Task: estimate the RPBE result for Cl diffusion along the Σ5 (001) twist grain boundary in fcc Ir (remark: the same calculation in r2SCAN missed its lab check).
Answer: migration barrier of the pair of substitutional Cl and a vacancy on Ir sites (along [310]) 2.25 eV and migration barrier of the pair of substitutional Cl and a vacancy on Ir sites (along [-130]) 2.25 eV